Interstitial bromine diffusion in purple gold [Fm-3m] (under 1 bar of Br2, as if the solution stayed dilute and no compound formed) was studied in RPBE + harmonic transition-state theory on rescaled r2SCAN geometries and vibrations (remark: not checked against measurements; the lowest interstitial has a host atom off its site, which may take a high barrier to reach; in the undisturbed crystal it would dissolve less, bind to vacancies much more strongly and perhaps move faster; the barrier differs much at the rougher settings that chose the path; reaching this path from the most stable site may cost more), where its log₁₀[Φ/(atoms m⁻¹ s⁻¹)] at 100 °C equals -32.5, its log₁₀[Φ/(atoms m⁻¹ s⁻¹)] at 400 °C equals -10.1 and its log₁₀[Φ/(atoms m⁻¹ s⁻¹)] at 800 °C equals 0.3.

Interstitial bromine diffusion in trinickel aluminide [Pm-3m] (on the way Br takes a site of Ni and pushes that atom out, under 1 bar of Br2, as if the solution stayed dilute and no compound formed) was studied in r2SCAN + harmonic transition-state theory (remark: not checked against measurements; run without spin, though r2SCAN would give the crystal moments; the small cell strains the interstitial, raising its energy; the small cell strains the saddle, raising its energy), where its log₁₀[Φ/(atoms m⁻¹ s⁻¹)] at 100 °C equals -71.7, its log₁₀[Φ/(atoms m⁻¹ s⁻¹)] at 400 °C equals -32.0 and its log₁₀[Φ/(atoms m⁻¹ s⁻¹)] at 800 °C equals -13.6.

Within r2SCAN+rVV10 + harmonic transition-state theory on rescaled r2SCAN geometries and vibrations, interstitial phosphorus diffusion in rhodium monosilicide [Pnma] (at rest P takes a site of Si and pushes that atom out, in the fastest direction, along [010], under 1 bar each of PH3 and H2, as if the solution stayed dilute and no compound formed) (remark: not checked against measurements; the lowest interstitial has a host atom off its site, which may take a high barrier to reach; in the undisturbed crystal it would dissolve less, bind to vacancies more strongly and perhaps move faster; one saddle of the network is mostly a move of host atoms, with an assumed prefactor; one hop wasn't confirmed by a DFT saddle, so a barrier may be higher; reaching this path from the most stable site may cost more) is found to have a log₁₀[Φ/(atoms m⁻¹ s⁻¹)] at 100 °C of -22.7, a log₁₀[Φ/(atoms m⁻¹ s⁻¹)] at 400 °C of -2.6 and a log₁₀[Φ/(atoms m⁻¹ s⁻¹)] at 800 °C of 6.8.

Interstitial nitrogen diffusion in tungsten silicide [I4/mmm] (in the fastest direction, within the (001) plane, under 1 bar of N2, as if the solution stayed dilute and no compound formed) was studied in RPBE + harmonic transition-state theory on rescaled r2SCAN geometries and vibrations (remark: not checked against measurements), where its log₁₀[Φ/(atoms m⁻¹ s⁻¹)] at 100 °C equals -37.8, its log₁₀[Φ/(atoms m⁻¹ s⁻¹)] at 400 °C equals -13.1 and its log₁₀[Φ/(atoms m⁻¹ s⁻¹)] at 800 °C equals -1.7.

Within PBEsol + harmonic transition-state theory on rescaled r2SCAN geometries and vibrations, interstitial bromine diffusion in palladium [Fm-3m] (under 1 bar of Br2, as if the solution stayed dilute and no compound formed) (remark: not checked against measurements; run without spin, though r2SCAN would give the crystal moments; the small cell strains the interstitial, raising its energy; the small cell strains the saddle, raising its energy; the barrier differs much at the rougher settings that chose the path) is found to have a log₁₀[Φ/(atoms m⁻¹ s⁻¹)] at 100 °C of -47.1, a log₁₀[Φ/(atoms m⁻¹ s⁻¹)] at 400 °C of -18.1 and a log₁₀[Φ/(atoms m⁻¹ s⁻¹)] at 800 °C of -4.6.

Interstitial chlorine diffusion in cobalt monosilicide [P213] (under 1 bar each of HCl and H2, as if the solution stayed dilute and no compound formed) was studied in PBEsol + harmonic transition-state theory on rescaled r2SCAN geometries and vibrations (remark: not checked against measurements; the small cell strains the interstitial, raising its energy; the small cell strains the saddle, raising its energy; one saddle of the network is mostly a move of host atoms, with an assumed prefactor; an unconverged hop may be higher; a lower path may have been missed), where its log₁₀[Φ/(atoms m⁻¹ s⁻¹)] at 100 °C equals -116.9, its log₁₀[Φ/(atoms m⁻¹ s⁻¹)] at 400 °C equals -57.6 and its log₁₀[Φ/(atoms m⁻¹ s⁻¹)] at 800 °C equals -30.0.

Within PBEsol + harmonic transition-state theory on rescaled r2SCAN geometries and vibrations, interstitial sulfur diffusion in trimolybdenum silicide [Pm-3n] (under 1 bar of S2, as if the solution stayed dilute and no compound formed) (remark: not checked against measurements) is found to have a log₁₀[Φ/(atoms m⁻¹ s⁻¹)] at 100 °C of -48.7, a log₁₀[Φ/(atoms m⁻¹ s⁻¹)] at 400 °C of -19.0 and a log₁₀[Φ/(atoms m⁻¹ s⁻¹)] at 800 °C of -5.2.

Within RPBE + harmonic transition-state theory on rescaled r2SCAN geometries and vibrations, interstitial oxygen diffusion in tungsten mononitride [Pm-3m] (at rest O takes a site of N and pushes that atom out, under 1 bar each of H2O and H2, as if the solution stayed dilute and no compound formed) (remark: not checked against measurements; the lowest interstitial has a host atom off its site, which may take a high barrier to reach; in the undisturbed crystal it would dissolve less, bind to vacancies much more strongly and perhaps move faster; one hop wasn't confirmed by a DFT saddle, so a barrier may be higher; a lower path may have been missed; reaching this path from the most stable site may cost more) is found to have a log₁₀[Φ/(atoms m⁻¹ s⁻¹)] at 100 °C of -63.9, a log₁₀[Φ/(atoms m⁻¹ s⁻¹)] at 400 °C of -26.4 and a log₁₀[Φ/(atoms m⁻¹ s⁻¹)] at 800 °C of -8.8.

Interstitial sulfur diffusion in titanium [P63/mmc] (in the fastest direction, within the (001) plane, under 1 bar each of H2S and H2, as if the solution stayed dilute and no compound formed) was studied in r2SCAN+rVV10 + harmonic transition-state theory on rescaled r2SCAN geometries and vibrations (remark: not checked against measurements; beyond the dilute limit, so only a formal value), where its log₁₀[Φ/(atoms m⁻¹ s⁻¹)] at 100 °C equals 31.8, its log₁₀[Φ/(atoms m⁻¹ s⁻¹)] at 400 °C equals 26.6 and its log₁₀[Φ/(atoms m⁻¹ s⁻¹)] at 800 °C equals 24.3.

Within PBEsol + harmonic transition-state theory on rescaled r2SCAN geometries and vibrations, interstitial oxygen diffusion in tantalum diboride [P6/mmm] (in the fastest direction, within the (001) plane, under 1 bar of O2, as if the solution stayed dilute and no compound formed) (remark: not checked against measurements; the real crystal is probably full of vacancies, unlike this ideal one; a lower path may have been missed) is found to have a log₁₀[Φ/(atoms m⁻¹ s⁻¹)] at 100 °C of -16.9, a log₁₀[Φ/(atoms m⁻¹ s⁻¹)] at 400 °C of -1.6 and a log₁₀[Φ/(atoms m⁻¹ s⁻¹)] at 800 °C of 5.5.

Within RPBE + harmonic transition-state theory on rescaled r2SCAN geometries and vibrations, N migration by the interstitial mechanism in TiB2 [P6/mmm] (in the fastest direction, along [001], under 1 bar of N2, as if the solution stayed dilute and no compound formed) (remark: not checked against measurements; one hop wasn't confirmed by a DFT saddle, so a barrier may be higher; reaching this path from the most stable site may cost more) is found to have a log₁₀[Φ/(atoms m⁻¹ s⁻¹)] at 100 °C of -53.3, a log₁₀[Φ/(atoms m⁻¹ s⁻¹)] at 400 °C of -21.7 and a log₁₀[Φ/(atoms m⁻¹ s⁻¹)] at 800 °C of -6.9.

Within RPBE + harmonic transition-state theory on rescaled r2SCAN geometries and vibrations, interstitial bromine diffusion in tantalum mononitride [P-62m] (at rest Br takes a site of N and pushes that atom out, in the fastest direction, along [001], under 1 bar of Br2, as if the solution stayed dilute and no compound formed) (remark: not checked against measurements; the small cell strains the interstitial, raising its energy; the small cell strains the saddle, raising its energy; one saddle of the network is mostly a move of host atoms, with an assumed prefactor; a lower path may have been missed) is found to have a log₁₀[Φ/(atoms m⁻¹ s⁻¹)] at 100 °C of -150.3, a log₁₀[Φ/(atoms m⁻¹ s⁻¹)] at 400 °C of -75.5 and a log₁₀[Φ/(atoms m⁻¹ s⁻¹)] at 800 °C of -40.9.

Within PBEsol + harmonic transition-state theory on rescaled r2SCAN geometries and vibrations, interstitial bromine diffusion in dinickel silicide [Pnma] (at rest Br takes a site of Si and pushes that atom out, in the fastest direction, along [001], under 1 bar each of HBr and H2, as if the solution stayed dilute and no compound formed) (remark: not checked against measurements; the whole cell distorts with the interstitial, so it may depend much on the cell's size; the small cell strains the interstitial, raising its energy; the small cell strains the saddle, raising its energy; the whole cell distorts at a saddle, so it may depend much on the cell's size; one saddle of the network is mostly a move of host atoms, with an assumed prefactor; an unconverged hop may be higher; a lower path may have been missed) is found to have a log₁₀[Φ/(atoms m⁻¹ s⁻¹)] at 100 °C of -98.4, a log₁₀[Φ/(atoms m⁻¹ s⁻¹)] at 400 °C of -47.0 and a log₁₀[Φ/(atoms m⁻¹ s⁻¹)] at 800 °C of -23.2.

Interstitial phosphorus diffusion in aluminium [Fm-3m] (under 1 bar each of PH3 and H2, as if the solution stayed dilute and no compound formed) was studied in r2SCAN+rVV10 + harmonic transition-state theory on rescaled r2SCAN geometries and vibrations (remark: not checked against measurements; the barrier differs much at the rougher settings that chose the path), where its log₁₀[Φ/(atoms m⁻¹ s⁻¹)] at 100 °C equals -13.0, its log₁₀[Φ/(atoms m⁻¹ s⁻¹)] at 400 °C equals 2.9 and its log₁₀[Φ/(atoms m⁻¹ s⁻¹)] at 800 °C equals 10.5.

Interstitial fluorine diffusion in Nb4N3 [I4/mmm] (at rest F takes a site of N and pushes that atom out, in the fastest direction, nearly isotropic, under 1 bar of F2, as if the solution stayed dilute and no compound formed) was studied in r2SCAN+rVV10 + harmonic transition-state theory on rescaled r2SCAN geometries and vibrations (remark: not checked against measurements; the lowest interstitial has a host atom off its site, which may take a high barrier to reach; beyond the dilute limit, so only a formal value), where its log₁₀[Φ/(atoms m⁻¹ s⁻¹)] at 100 °C equals -9.0, its log₁₀[Φ/(atoms m⁻¹ s⁻¹)] at 400 °C equals 3.5 and its log₁₀[Φ/(atoms m⁻¹ s⁻¹)] at 800 °C equals 9.3.

Within PBEsol + harmonic transition-state theory on rescaled r2SCAN geometries and vibrations, interstitial carbon diffusion in nickel disilicide [Fm-3m] (under 1 bar each of CH4 and H2, as if the solution stayed dilute and no compound formed) (remark: not checked against measurements) is found to have a log₁₀[Φ/(atoms m⁻¹ s⁻¹)] at 100 °C of -36.6, a log₁₀[Φ/(atoms m⁻¹ s⁻¹)] at 400 °C of -7.7 and a log₁₀[Φ/(atoms m⁻¹ s⁻¹)] at 800 °C of 5.9.

Within r2SCAN+rVV10 + harmonic transition-state theory on rescaled r2SCAN geometries and vibrations, Ar migration by the interstitial mechanism in TiSi2 [Cmcm] (on the way Ar takes a site of Si and pushes that atom out, in the fastest direction, along [001], under 1 bar of Ar, as if the solution stayed dilute and no compound formed) (remark: not checked against measurements; the lowest interstitial has a host atom off its site, which may take a high barrier to reach; the small cell strains the interstitial, raising its energy; the small cell strains the saddle, raising its energy; the barrier within one plane is at rougher settings; one saddle of the network is mostly a move of host atoms, with an assumed prefactor; one hop wasn't confirmed by a DFT saddle, so a barrier may be higher; a lower path may have been missed; reaching this path from the most stable site may cost more) is found to have a log₁₀[Φ/(atoms m⁻¹ s⁻¹)] at 100 °C of -142.9, a log₁₀[Φ/(atoms m⁻¹ s⁻¹)] at 400 °C of -72.6 and a log₁₀[Φ/(atoms m⁻¹ s⁻¹)] at 800 °C of -40.0.

Within r2SCAN + harmonic transition-state theory, interstitial oxygen diffusion in niobium(IV) carbide [Fm-3m] (at rest O takes a site of C and pushes that atom out, under 1 bar each of H2O and H2, as if the solution stayed dilute and no compound formed) (remark: not checked against measurements; the defect's cell may have distorted, which slightly raises its energy; reaching this path from the most stable site may cost more) is found to have a log₁₀[Φ/(atoms m⁻¹ s⁻¹)] at 100 °C of -47.5, a log₁₀[Φ/(atoms m⁻¹ s⁻¹)] at 400 °C of -17.2 and a log₁₀[Φ/(atoms m⁻¹ s⁻¹)] at 800 °C of -3.0.

Interstitial iodine diffusion in ruthenium monosilicide [Pm-3m] (at rest I takes a site of Si and pushes that atom out, under 1 bar of I2, as if the solution stayed dilute and no compound formed) was studied in r2SCAN + harmonic transition-state theory (remark: not checked against measurements; the small cell strains the interstitial, raising its energy; the small cell strains the saddle, raising its energy; one saddle of the network is mostly a move of host atoms, with an assumed prefactor), where its log₁₀[Φ/(atoms m⁻¹ s⁻¹)] at 100 °C equals -176.1, its log₁₀[Φ/(atoms m⁻¹ s⁻¹)] at 400 °C equals -89.9 and its log₁₀[Φ/(atoms m⁻¹ s⁻¹)] at 800 °C equals -49.9.

Within r2SCAN+rVV10 + harmonic transition-state theory on rescaled r2SCAN geometries and vibrations, interstitial hydrogen diffusion in hafnium diboride [P6/mmm] (no tunneling, in the fastest direction, within the (001) plane, under 1 bar of H2, as if the solution stayed dilute and no compound formed) (remark: not checked against measurements) is found to have a log₁₀[Φ/(atoms m⁻¹ s⁻¹)] at 100 °C of -12.8, a log₁₀[Φ/(atoms m⁻¹ s⁻¹)] at 400 °C of 1.2 and a log₁₀[Φ/(atoms m⁻¹ s⁻¹)] at 800 °C of 7.7.

Interstitial helium diffusion in wolfram [Pm-3n] (under 1 bar of He, as if the solution stayed dilute and no compound formed) was studied in RPBE + harmonic transition-state theory on rescaled r2SCAN geometries and vibrations (remark: not checked against measurements; rough, as the barrier is comparable to kT), where its log₁₀[Φ/(atoms m⁻¹ s⁻¹)] at 100 °C equals -64.1, its log₁₀[Φ/(atoms m⁻¹ s⁻¹)] at 400 °C equals -28.4 and its log₁₀[Φ/(atoms m⁻¹ s⁻¹)] at 800 °C equals -11.8.

O migration by the interstitial mechanism in ZrB2 [P6/mmm] (in the fastest direction, within the (001) plane, under 1 bar each of H2O and H2, as if the solution stayed dilute and no compound formed) was studied in RPBE + harmonic transition-state theory on rescaled r2SCAN geometries and vibrations (remark: not checked against measurements), where its log₁₀[Φ/(atoms m⁻¹ s⁻¹)] at 100 °C equals -47.7, its log₁₀[Φ/(atoms m⁻¹ s⁻¹)] at 400 °C equals -17.6 and its log₁₀[Φ/(atoms m⁻¹ s⁻¹)] at 800 °C equals -3.4.

Interstitial nitrogen diffusion in iridium dioxide [P42/mnm] (at rest N takes a site of O and pushes that atom out, under 1 bar of N2, as if the solution stayed dilute and no compound formed) was studied in r2SCAN+rVV10 + harmonic transition-state theory on rescaled r2SCAN geometries and vibrations (remark: not checked against measurements), where its log₁₀[Φ/(atoms m⁻¹ s⁻¹)] at 100 °C equals -66.3, its log₁₀[Φ/(atoms m⁻¹ s⁻¹)] at 400 °C equals -28.6 and its log₁₀[Φ/(atoms m⁻¹ s⁻¹)] at 800 °C equals -11.0.

Within r2SCAN+rVV10 + harmonic transition-state theory on rescaled r2SCAN geometries and vibrations, interstitial argon diffusion in AlTi2C [P63/mmc] (on the way Ar takes a site of Al and pushes that atom out, in the fastest direction, within the (001) plane, under 1 bar of Ar, as if the solution stayed dilute and no compound formed) (remark: not checked against measurements; one hop wasn't confirmed by a DFT saddle, so a barrier may be higher; a lower path may have been missed) is found to have a log₁₀[Φ/(atoms m⁻¹ s⁻¹)] at 100 °C of -70.2, a log₁₀[Φ/(atoms m⁻¹ s⁻¹)] at 400 °C of -32.0 and a log₁₀[Φ/(atoms m⁻¹ s⁻¹)] at 800 °C of -14.3.